ordered Mg₀.₆Hg₀.₄Se [I4̄m2] / r²SCAN / elastic Debye temperature 193.8 K
KTl₂TaSe₄ [I4̄2m], using the RbTl₂TaSe₄ cell parameters / GGA-PBEsol / elastic Debye temperature 90.73 K
In2Zr2Se3S3 [Pm] / r²SCAN / elastic Debye temperature 216.8 K
WNi₃ [Pmmn] / GGA-PBEsol / elastic Debye temperature 427.1 K
CsGaBr₆ [P1] / GGA-PBEsol / elastic Debye temperature 74.67 K
VIr₂Zn [P4/mmm] / r²SCAN / elastic Debye temperature 350.0 K
Al₄SnSb₂Se [I4̄2m], using the Ga₄SnSb₂Se cell parameters / GGA-PBEsol / elastic Debye temperature 280.0 K
In₃GaAl₂As₆ [C222] / SevenNet-l3i5 (machine-learned potential) / elastic Debye temperature 259.4 K
Hg₃Zn₄Te₇ [Cm] / HSE / elastic Debye temperature 184.4 K
LiHf₂N₃ [P3̄m1] / GGA-PBEsol / elastic Debye temperature 447.1 K
LiNaBi₂Se₄ [P2/m] / GGA-PBEsol / elastic Debye temperature 215.1 K
ScGeTaO₆ [P4₂nm] / GGA-PBEsol / elastic Debye temperature 599.8 K